Compound	Symmetry	System	Method	Remark	Result
gaseous Sn(O)Me	-	name: methyloxotin	r²SCAN-D4//ωB97X-D3(BJ)	not checked against measurements	vertical IP 8.87 eV; adiabatic ionisation potential (AIP) for forming the rearranged cation 5.59 eV; EA_v 2.01 eV; electron affinity (adiabatic) 2.10 eV; vertical detachment energy of the anion 2.07 eV
vapor-phase ligand metathesis of MoOCl3 with SiH2I2 giving MoOCl2I and SiH2ClI	-	-	PW6B95-D3(BJ)//ωB97X-D3(BJ)	not checked against measurements	activation enthalpy at 298 K relative to the separated reactants on the doublet surface 14.0 kJ mol⁻¹
monoclinic ZrO2	P21/c	Cl on O's site next to interstitial H, charge 0, on the O site with 3 Zr at 2.05 to 2.16 Å, atom: O with 4 Zr at 2.05 to 2.29 Å, 4.2 Å from the defect	PBEsol ΔSCF on r²SCAN geometries	such values missed their lab check	ΔE_B(O 1s) relative to the same site in the perfect lattice 0.29 eV; O 1s core-level binding energy shift relative to the average over O sites in the perfect crystal 0.51 eV
fluorine substituting for oxygen in amorphous In2O3	-	in place of an O atom that was bonded to four In atoms at 2.06, 2.13, 2.21 and 2.44 Å	HSE06 (relaxed in HSE06)	a learned potential made the glass; not checked against measurements; one site in one model; the ion has left its site, so it's more like an interstitial near a neutral vacancy; includes a lasting rearrangement of the glass	E_CBM - E(+1/-1) -1.32 eV
isolated system of one neutral boron atom and one neutral calcium atom	-	lowest electronic state found, head-on collision, vs. center-of-mass energy	scalar-relativistic r²SCAN	not checked against measurements	minimum interatomic separation R_min in a collision at 1 eV 1.698 Å; minimum interatomic separation R_min in a collision at 3 eV 1.526 Å; minimum interatomic separation R_min in a collision at 10 eV 1.218 Å; minimum interatomic separation R_min in a collision at 30 eV 0.966 Å; minimum interatomic separation R_min in a collision at 100 eV 0.723 Å; minimum interatomic separation R_min in a collision at 300 eV 0.4933 Å
amorphous InGaZnO4 (cooled at 270 K/ps)	-	O atom (neighbours Ga at 1.88 Å (which has 3 O), Zn at 2.05 Å (5 O), Zn at 2.10 Å (4 O), In at 2.17 Å (6 O); 2.9 Å from the defect) at an O vacancy (charge +1; the missing O was bonded to 1 In, 1 Ga and 2 Zn; nearest metals Ga at 1.6 Å, Zn at 2.1 Å, In at 2.3 Å, Zn at 2.7 Å and Ga at 3.4 Å)	DFT (r2SCAN)	not checked against measurements; a learned potential made the glass; the structure isn't a minimum in HSE06; this form is never the stable one in HSE06	one-third of the trace of the ¹⁷O hyperfine tensor -35.5 MHz; principal value of A(¹⁷O) with the smallest magnitude -23.1 MHz; principal ¹⁷O hyperfine coupling constant of intermediate magnitude -23.3 MHz; ¹⁷O hyperfine coupling A_zz (largest-magnitude principal value) -60.2 MHz
monoclinic hafnium(IV) oxide	No. 14	interstitial iron (Fe_i), in the lowest-energy configuration along its migration path	hybrid DFT (HSE06)	a rival form or path lies close; the supercell may bias an open shell's anisotropy; not checked against measurements	lowest principal value of the defect elastic dipole, q = +3, Fermi energy at the valence-band maximum (expansion positive) 3.1 eV; elastic dipole tensor, middle principal component, q = +3, E_F at VBM, positive if the defect expands the lattice 11.6 eV; most positive principal value of the elastic dipole tensor for charge state +3, Fermi level pinned at the VBM (positive for an expansive defect) 18.4 eV
dissociative ionization of gaseous ScCl2Br into ScCl2 + Br⁺ + 2 e⁻ by electron impact	-	-	B2GP-PLYP-D3(BJ)//ωB97X-D3(BJ)	not checked against measurements	0 K thermochemical threshold energy 16.34 eV
polar orthorhombic (Pca21) Hf0.5Zr0.5O2 with Ti on 9.38% of the cation sites	-	stress-free, one quasi-random Zr15Hf14Ti3O64 cell, uniform polarization reversal with oxygen crossing the cation planes, through Pbcm	DFT-LDA	the same calculation in r2SCAN+rVV10 missed its lab check; real films switch at far lower fields	ideal coercive field from the steepest point of the switching energy profile, forward 15.2 MV/cm; homogeneous-switching coercive field from the path's steepest slope, backward 15.2 MV/cm
RuSi	Pm-3m	free-standing 1.77 nm thick (111) film, 21 atomic layers, both faces Si-terminated, 300 K, current along [10-1]	PBEsol on rescaled r²SCAN geometries	not checked against measurements	width-normalised ballistic conductance for a chemical potential shift of -0.2 eV 11.6 G₀/nm; width-normalised ballistic conductance for a chemical potential shift of -0.1 eV 10.8 G₀/nm; width-normalised ballistic conductance for a chemical potential shift of +0.1 eV 9.95 G₀/nm; width-normalised ballistic conductance for a chemical potential shift of +0.2 eV 8.52 G₀/nm
3C-carborundum	-	lead incorporated on the carbon sublattice (Pb_C), uncharged	DFT (r2SCAN)	-	Pb off-centering distance d_off 0.00 Å
Co/Si-terminated CoSi2(110) with adsorbed NO	-	-	r²SCAN+rVV10//rev-vdW-DF2	the same calculation in rev-vdW-DF2 missed its lab check	binding energy to the surface (negative if bound) -2.12 eV; formation energy w.r.t. NH3(g) + H2O(g) + H2(g) 2.34 eV